With PBEsol on HSE06 geometries, we obtain for the V_O–Y_Hf center in o-hafnium(IV) oxide (Pca2_1) (charge 0, spin 1/2, on the O site with 3 Hf at a mean 2.10 Å, about C1 symmetry, nucleus: Hf with 6 O at 2.02 to 2.22 Å, 3.57 Å from the atom with the most spin) (remark: hardly checked against measurements for such a metal; the electron may be partly the host's own; the orbital term is left out, and may be large; the isotropic part lacks core polarization) an isotropic ¹⁷⁷Hf hyperfine coupling a of 72.3 MHz and an axial ¹⁷⁷Hf hyperfine coupling b (A∥ = a + 2b) of 9.24 MHz. With harmonic transition-state theory on RPBE//rev-vdW-DF2, we obtain for the reaction Ru(dmpd)* → Ru* + dmpd* on Ru(10-15) precovered with 13.3 O per nm² (1.35 nm² cell, dmpd: 2,4-dimethylpentadienyl) (remark: the layer rearranges into a higher form than its reference, and a lower one may exist; the surface itself rearranges; the search may have missed a lower arrangement of the layer; only an estimate, as no saddle converged) a log10 of the backward rate constant in s⁻¹ (300 °C, per site at unit coverages) of 2.5. Calculations on a surface Ta atom (bonded to 5 N, and to O of the adsorbate; 0.6 Å below the adsorbate-free surface's top heavy atom) beside intact adsorbed AlMe2(OiPr) on bare cubic TaN(100), distorted (coverage 0.65 per nm²) with RPBE ΔSCF on r2SCAN+rVV10 geometries (remark: its lab check passed, but had no case like this; the thin slab distorts; the surface is metastable, as it has a lower form; the slab is probably too thin, so it may be 0.4 eV off) yield a core-level Ta 4f7/2 binding-energy shift (relative to the substrate's own line) of -0.06 eV. Calculations on an α-In2Se3-type single layer of AlInSe2Te whose five atomic planes run Se, Al, Te, In, Se from the bottom up (the polar form is the one with its fourfold metal below, second-lowest form kept from a search in a 2×2 cell, on the polar form's lattice, space group P1) with r2SCAN+rVV10 (remark: not checked against measurements; only roughly relaxed, and may have returned to the polar or another known form) yield an energy relative to the polar form of -10.00 meV per 5-atom cell, a magnitude of the electrostatic potential step across it of 0.28 V and a thickness between its outer atomic planes of 7.52 Å. Calculations on gaseous GeMe2Br2 (name: dibromodimethylgermane) with binary-encounter-Bethe (BEB) theory on G0W0 levels//ωB97X-D3(BJ) (remark: not checked against measurements) yield a total electron-impact ionization cross section at 100 eV of 17.2 Å², a total electron-impact ionization cross section at 200 eV of 12.9 Å², a total electron-impact ionization cross section at 500 eV of 7.27 Å² and a total electron-impact ionization cross section at 1000 eV of 4.32 Å². Calculations on Zn at the Σ9 symmetric tilt GB in fcc Cu with boundary plane (114) and tilt axis [1-10] (substitutional at Cu site, 0.92 solute atoms/nm²) with r2SCAN + Landauer transport (remark: this method missed its lab check on pure metals' clean boundaries; a lower structure may exist; may not be converged) yield a specific resistance added to the clean boundary's of 0 fΩ m², a specific resistance of 0.117 fΩ m², a mean electron reflection probability of 11.7 % and a Landauer conductance per area of 0.9997 ×10¹⁵ S/m². Calculations on an ordered monolayer of C6H6O (R-OH → RO* + H*, R = phenyl, H* on a surface anion) on clean (001) surface of monoclinic WO3 (grafting density 3.69 molecules/nm², 2 per simulation cell) with BEEF-vdW on rev-vdW-DF2 geometries (remark: this kind of calculation missed its lab check; such changes were mostly too negative; protons moved, so the layer isn't quite the equation's product) yield a change in work function on coating (the step in the vacuum level, with no band bending) of -1.26 eV. Calculations on an As dangling bond (backed by two Ga) with added SH near the interface of Al2O3 on As-terminated GaAs(001) (at a depth of 0.7 Å in GaAs, measured from interface 1 between its upper As-terminated (001) face and Al2O3) with HSE06 hybrid DFT (remark: one site in one model; this method missed its lab check) yield an isotropic As-75 hyperfine coupling of the atom with the most spin (charge state +1) of 304.1 MHz. With harmonic transition-state theory on RPBE//rev-vdW-DF2, we obtain for the reaction Al(N(CH3)2)2Br* → Al(N(CH3)2)2* + Br* on Al-terminated D023-ZrAl3(110) a log10 of the forward rate constant in s⁻¹ (200 °C) of 11.3, a log10 of the forward rate constant in s⁻¹ (300 °C) of 11.6, a log10 of the forward rate constant in s⁻¹ (400 °C) of 11.7, a log10 of the backward rate constant in s⁻¹ (300 °C, per site at unit coverages) of 8.7 and a log10 of the reaction probability per collision from the gas (300 °C) of 0.0. With DD-r2SCAN, we obtain for the In_Sn–Ga_Sn center in rutile tin(IV) oxide (ground-state configuration in each charge state) (remark: the supercell may bias an open shell's anisotropy; not checked against measurements) a slope of the formation energy with tensile biaxial strain in the (001) plane (charge -1, Fermi level at the valence band top) of -44 meV/% and a slope of the formation energy with tensile strain under uniaxial stress along [100] (charge -1, Fermi level at the valence band top) of -9 meV/%. With rev-vdW-DF2, we obtain for the reaction CH3OH* → CH3* + OH* on Hf/N-terminated HfN(100) (remark: this method missed its lab check) an activation barrier from the adsorbed reactant of 0.88 eV and an energy of the transition state relative to the gas-phase reactant of -0.02 eV. With r2SCAN meta-GGA, we obtain for F on O's site next to N on O's site in ZrSiO4 (I41/amd) (charge 0) a Bader charge of Si (one atom 4.7 Å from the defect's centre) of 3.18 e, a Bader charge of O (one atom 5.1 Å from the defect's centre) of -1.48 e, a Bader charge of O (one atom 5.4 Å from the defect's centre) of -1.47 e and a Bader charge of O (one atom 5.5 Å from the defect's centre) of -1.49 e. With r2SCAN meta-GGA, we obtain for an In dangling bond (backed by two As and two O) with added F near the interface of Al2O3 on In-terminated InAs(001) (1.0 Å into the InAs from interface 1, its upper cation-terminated (001) face against Al2O3) (remark: one site in one model; shallow levels aren't counted; a lower structure may be missing; the passivant also bonds to other atoms) a stable charge across the gap of InAs of 0.00 e. Calculations on the etch step *TiCl + HCl(g) → *TiCl-Cl + H (on 1 O) (HCl splitting its H-Cl bond; once the site has reacted with 1 HCl) on clean (001) surface of anatase TiO2 (1.28 nm² surface cell) with r2SCAN+rVV10 (remark: not checked against measurements; a barrierless path may exist; a higher saddle may lie on the way; other bonds change too; the product isn't quite the equation's; the saddle covers only a later part of the step; the saddle covers only part of the step; the surface is metastable, as it has a lower form) yield a reverse barrier of 0.75 eV. Calculations on the CoSi2(111)/3C-SiC(111) coincidence interface (Si/Si termination) containing interstitial F (solute coverage 1 atom per 1.10 nm², 9:13 coincidence cell, 13.9° rotation, SiC strained 1.5% and 1.5%) with RPBE (remark: the same calculation in r2SCAN missed its lab check; an idealized interface, with no sites tried inside the SiC) yield a Rice-Wang change in the work of separation per solute atom (negative if embrittling) (solute on the CoSi2 fracture surface) of -1.24 eV. Calculations on an O atom (bonded to 3 In; 3.24 Å from the defect) at an O vacancy holding two H (charge +2; as one H on metal and a hydroxyl; the missing O was bonded to 2 In and 1 Ga; nearest metals In at 2.0 Å, In at 2.1 Å, Ga at 2.8 Å, Ga at 3.0 Å and Ga at 3.4 Å) in amorphous In-Ga-Zn oxide (In:Ga:Zn = 3:2:1) with LAK on r2SCAN geometries (remark: such values missed their lab check; a learned potential made the glass) yield a quadrupole coupling C_Q of ¹⁷O of 3.46 MHz.